Calculated properties

formula & symmetry & theory & bulk modulus K [GPa] \\
\hline
Pb1 Se2 Sn3 Te2 & Cmmm & MACE-MPA-0 (machine-learned potential) & 40 \\
N6 Ta2 Ti1 W3 & P3m1 & PET-OMat-S (machine-learned potential) & 325 \\
Ir1 Rh2 & Immm & PET-OMAD-S (machine-learned potential) & 309 \\
Al5 As6 In2 P1 & R3m & PET-OMAD-S (machine-learned potential) & 64 \\
Ta3Nb5Au2 & Amm2 & PBEsol & 193 \\
Al3 Ru4 Ti1 & P4/mmm & PET-OMat-S (machine-learned potential) & 200 \\
B3 Ga1 N4 & P-43m & r2SCAN & 320 \\
InAl4P4As & R3m & PET-MAD-S 1.6+D3(BJ) (machine-learned potential) & 76 \\
Ge2 Hf1 O8 Sn1 & Cmmm & PBEsol & 220 \\
Al1 Hf1 Ni1 Pd1 & P63mc & PBEsol & 168 \\
ordered Hf0.5Zr0.5ZnCuAl & P-4m2 & PET-OMAD-S (machine-learned potential) & 117 \\
Ca1 Cl4 K2 & C2/m & MACE-MPA-0 (machine-learned potential) & 17 \\
C4 Nb1 Ti3 & R-3m & GFN1-xTB (tight binding) & 264 \\
Hf3 N4 Ru1 & Cmmm & MACE-MPA-0 (machine-learned potential) & 202 \\
Ag1 O2 S2 V1 Zn1 & C2 & r2SCAN & 29 \\
Au1 Ti1 Zn2 & P4/mmm & HSE06 & 120 \\
PtIrNi2Al4 & Pmm2 & PBEsol & 197 \\
Al2 Pt1 Sr1 Zn1 & I4mm & SevenNet-l3i5 (machine-learned potential) & 66 \\
Mg2PtO4 & Pbam & MACE-MPA-0 (machine-learned potential) & 135 \\
Mo1 Pt1 Ru1 W1 & Pmmm & r2SCAN & 316 \\
Co1 Cs2 Ni1 Pd1 S4 & C2/m & PBEsol & 24 \\
Hf2TaNbC4 & P2/m & PET-OMat-S (machine-learned potential) & 263 \\
fluorite-type PtSn2 & - & PBEsol & 109 \\
Ba1 Ga2 S2 Se2 & Cccm & PBEsol & 33 \\
ordered Mg1.75Zn0.25Ge & P-43m & HSE06 & 56 \\
Ge1 O6 Pb3 & R-3 & MACE-MPA-0 (machine-learned potential) & 116 \\
Ba1 Cu2 Sn2 & C2/m & PBEsol & 53 \\
IrGe & P63/mmc & LDA & 221 \\
Mo2 S3 Te3 Zr1 & P3m1 & r²SCAN+rVV10 & 40 \\
Ga1 Li3 O8 P2 & C2/m & MACE-MPA-0 (machine-learned potential) & 93 \\
Ge7 Pb1 & P-4m2 & MACE-MPA-0 (machine-learned potential) & 58 \\
O3 S3 Ti4 & C2 & PBEsol & 108 \\